First-principles data

formula & space group & system & functional & remark & result \\
\hline
La2GaTe & R-3m & (11-20) surface, 6.5 Å film & PBEsol & - & electronic density of states near the Fermi level (within about 0.2 eV) 0.843 states/eV per atom \\
YPd$_{2}$Ga & - & (100) slab, ~7 Å thick, outermost Ga replaced by Si & HISS & doubtful: the average over energy may be far from the value at the Fermi level itself, and can even change the other way & electronic density of states near the Fermi level (within about 0.2 eV) 0.385 states/eV per atom \\
W4Ni3 & Cm & - & r2SCAN & - & electronic density of states near the Fermi level (within about 0.2 eV) 0.860 states/eV per atom \\
CsCl-type LaTl(110) surface & - & thickness t = 5.5 Å & r2SCAN+SOC & - & electronic density of states near the Fermi level (within about 0.2 eV) 0.983 states/eV per atom \\
HfTiZnGa(100) surface & I-4m2 & thickness t = 4.1 Å & HSE06 & - & electronic density of states near the Fermi level (within about 0.2 eV) 1.059 states/eV per atom \\
MnMoP$_{2}$(11-20) surface & P6$_{3}$/mmc & thickness t = 4.8 Å & r2SCAN & - & electronic density of states near the Fermi level (within about 0.2 eV) 0.479 states/eV per atom; spin polarisation in the vicinity of the Fermi level -5.75 %; maximum spin magnetic moment on a single atom 3.588 μ_B \\
MgNi$_{2}$In & - & (10-10) slab, about 11 Å thick, orientation given in the ordered crystal's axes, with thallium in place of the outermost indium & r2SCAN & - & electronic density of states near the Fermi level (within about 0.2 eV) 0.652 states/eV per atom \\
HfTiN$_{2}$(11-20) surface & R-3m & thickness t = 4.6 Å & PBEsol & - & electronic density of states near the Fermi level (within about 0.2 eV) 0.594 states/eV per atom \\
WMoCr(100) surface & P4/nmm & thickness t = 4.6 Å & HSE12s+SOC & doubtful & electronic density of states near the Fermi level (within about 0.2 eV) 0.840 states/eV per atom \\
Pd5Au7 & C2/m & (100) surface, 19.3 Å film & mBEEF & - & electronic density of states near the Fermi level (within about 0.2 eV) 0.549 states/eV per atom \\
LaIr$_{2}$B$_{2}$C(100) surface & I4/mmm & thickness t = 5.8 Å & rev-vdW-DF2 & - & electronic density of states near the Fermi level (within about 0.2 eV) 0.416 states/eV per atom \\
HfNi$_{2}$As$_{2}$(11-20) surface & P-3m1 & thickness t = 3.9 Å & r2SCAN & - & electronic density of states near the Fermi level (within about 0.2 eV) 0.636 states/eV per atom \\
La$_{8}$AgSn$_{2}$(100) surface & C2/m & thickness t = 9.4 Å & r2SCAN & - & electronic density of states near the Fermi level (within about 0.2 eV) 0.910 states/eV per atom \\
Sc$_{2}$Zr$_{3}$N$_{4}$(10-10) surface & P-3m1 & thickness t = 8.3 Å & PBEsol & - & electronic density of states near the Fermi level (within about 0.2 eV) 0.587 states/eV per atom \\
Sn$_{2}$HgBi$_{2}$(100) surface & P-1 & thickness t = 13.2 Å & PBEsol & - & electronic density of states near the Fermi level (within about 0.2 eV) 0.487 states/eV per atom \\
Hf$_{3}$Pd$_{5}$ & P4/mmm & - & mBEEF & - & electronic density of states near the Fermi level (within about 0.2 eV) 0.472 states/eV per atom \\
K2NiF4-type K$_{2}$CoF$_{4}$ & I4/mmm & - & MS-B86bl & - & electronic density of states near the Fermi level (within about 0.2 eV) 0.564 states/eV per atom; spin polarisation in the vicinity of the Fermi level -100 %; maximum spin magnetic moment on a single atom 2.735 μ_B \\
MgCu$_{5}$(10-10) surface & R32 & thickness t = 5.2 Å & PBEsol & - & electronic density of states near the Fermi level (within about 0.2 eV) 0.418 states/eV per atom \\
Pd$_{2}$Ge$_{3}$(001) surface & Pnma & thickness t = 12.6 Å & HSE06 & - & electronic density of states near the Fermi level (within about 0.2 eV) 0.246 states/eV per atom \\
MnRh$_{5}$In$_{4}$(101) surface & P4/mmm & thickness t = 9.3 Å & HSE06 & - & electronic density of states near the Fermi level (within about 0.2 eV) 0.247 states/eV per atom; spin polarisation in the vicinity of the Fermi level 3.01 %; maximum spin magnetic moment on a single atom 4.313 μ_B \\
Cu$_{3}$Sn & I4/mmm & - & r2SCAN & - & electronic density of states near the Fermi level (within about 0.2 eV) 0.225 states/eV per atom; average v$_{F}$ 10.26 10⁵ m/s \\
Cu$_{3}$GeO$_{4}$ & - & (010) slab, about 11 Å thick, orientation given in the ordered crystal's axes, with sulfur in place of the outermost oxygen & HSE06 & - & electronic density of states near the Fermi level (within about 0.2 eV) 0.085 states/eV per atom; spin polarisation in the vicinity of the Fermi level -8.58 %; maximum spin magnetic moment on a single atom 0.452 μ_B \\
Nb$_{2}$RhCo & P4/mmm & - & PBEsol & - & electronic density of states near the Fermi level (within about 0.2 eV) 0.915 states/eV per atom; VRH shear modulus G 70.99 GPa; Hill Young's modulus E$_{H}$ 193.5 GPa; C11 360.5 GPa; C12 146.3 GPa; C13 180.9 GPa \\
HfWO$_{4}$(100) surface & Cmmm & thickness t = 13.5 Å & r2SCAN & - & electronic density of states near the Fermi level (within about 0.2 eV) 0.342 states/eV per atom \\
TiNiAg & I4mm & - & LDA & - & electronic density of states near the Fermi level (within about 0.2 eV) 0.469 states/eV per atom; average v$_{F}$ 3.613 10⁵ m/s \\
CaPtP(11-20) surface & P6$_{3}$/mmc & thickness t = 6.0 Å & PBEsol & - & electronic density of states near the Fermi level (within about 0.2 eV) 1.037 states/eV per atom \\
HfCu$_{4}$Zn$_{4}$(100) surface & I4/mmm & thickness t = 8.4 Å & HSE06 & doubtful & electronic density of states near the Fermi level (within about 0.2 eV) 0.215 states/eV per atom \\
Mg2PdAl & P63/mmc & (0001) surface, 8.6 Å film & v2-sregTM & - & electronic density of states near the Fermi level (within about 0.2 eV) 0.294 states/eV per atom \\
CoAsS(010) surface & Pmn2$_{1}$ & thickness t = 18.1 Å & PBEsol & - & electronic density of states near the Fermi level (within about 0.2 eV) 0.178 states/eV per atom \\
V$_{3}$Mo & - & (100) slab, thickness ≈ 9 Å, indexed as {100} in the underlying cubic cell, Cr substituted for the outermost V & PBEsol & - & electronic density of states near the Fermi level (within about 0.2 eV) 0.982 states/eV per atom; spin polarisation in the vicinity of the Fermi level 23.14 %; maximum spin magnetic moment on a single atom 2.219 μ_B \\
HfPdCu & I4mm & - & r2SCAN & - & electronic density of states near the Fermi level (within about 0.2 eV) 0.358 states/eV per atom; average v$_{F}$ 5.356 10⁵ m/s \\
Sn$_{2}$Te$_{2}$Se & R-3m & - & HSE06 & - & electronic density of states near the Fermi level (within about 0.2 eV) 0.369 states/eV per atom \\